Calculated properties

CuFeSTe (space group I212121)
functional: r2SCAN
maximum on-site magnetic moment: 3.30 μ_B
volume magnetization μ0M: 0.00 T
energy change from FM to the most stable non-FM ordering: -282.6 meV per magnetic atom

K2Mo3Te6W3 (space group P21/m)
functional: r²SCAN+rVV10
B0: 37 GPa